Computed values

crystal & case & theory & remark & result \\
\hline
amorphous InGaZnO_x (In/Ga/Zn molar ratio 2/1/2) & O atom (neighbours Ga at 1.93 Å (which has 4 O), Ga at 1.93 Å (4 O), Zn at 2.00 Å (4 O), Zn at 2.05 Å (2 O); 2.86 Å from the defect) at an O vacancy with one H 2.2 Å away (charge -1; as H on metal; the missing O was bonded to 2 In and 1 Zn; the metals nearest to the vacant site are Zn at 1.7 Å, In at 2.0 Å, In at 2.4 Å, Zn at 2.9 Å and Ga at 3.5 Å) & HSE06 ΔSCF on r2SCAN geometries & not checked against measurements; a learned potential made the glass; metals trap two of the electrons, and in HSE06 such forms are almost never as stable as charge +1; without the cell's charged background, about 0.2 eV higher per unit of positive charge & E_B(O 1s) − ⟨E_B(O 1s, defect-free film)⟩ 1.11 eV \\
amorphous indium-gallium oxide (1:1 In:Ga) & O atom (neighbours In at 2.02 Å (which has 5 O), In at 2.08 Å (6 O), In at 2.09 Å (5 O)), defect-free, melt-quenched sample 6 & r2SCAN ΔSCF & not checked against measurements; a learned potential made the glass & E_B(O 1s) − ⟨E_B(O 1s, defect-free film)⟩ 0.03 eV \\
non-crystalline HfO₂ layer over a non-crystalline In₃GaZn₂O₈ underlayer & O atom (bonded to 1 Al at 1.88 Å, 1 Zn at 1.94 Å and 1 In at 2.11 Å; bonded to the added Al; 1.3 Å into the amorphous In3GaZn2O8 from the interface) at Al on In's site with added H (charge +1; 0.6 Å into the amorphous In3GaZn2O8 from the interface) in a stack & PBEsol ΔSCF on HSE06 geometries & atoms' shifts narrowly missed their lab check; one small model of the interface & O 1s core-level shift with respect to the mean binding energy in the interior of a-In₃GaZn₂O₈ without the defect -0.03 eV; initial-state part of ΔE_B(O 1s) w.r.t. the mean E_B of interior sites in amorphous In₃GaZn₂O₈ with the defect absent -0.17 eV; final-state contribution to the O 1s core-level shift relative to the mean line inside defect-free amorphous In₃GaZn₂O₈ 0.14 eV \\
amorphous In-Ga-Zn oxide (In:Ga:Zn = 3:1:1) & O atom (of a hydroxyl; neighbours Zn at 2.10 Å (which has 3 O), In at 2.30 Å (6 O), In at 2.36 Å (6 O); H at 0.981 Å; 0.98 Å from the defect) at interstitial H (charge -1; as a hydroxyl; nearest metals In at 2.6 Å, Zn at 2.8 Å, In at 2.8 Å, In at 2.9 Å and In at 3.0 Å) & HSE06 ΔSCF on r2SCAN geometries & a learned potential made the glass; it may ionize in a larger cell; metals trap two of the electrons, and in HSE06 such forms are almost never as stable as charge +1; includes a lasting rearrangement of the glass; without the cell's charged background, about 0.2 eV higher per unit of positive charge & E_B(O 1s) − ⟨E_B(O 1s, defect-free film)⟩ 0.96 eV \\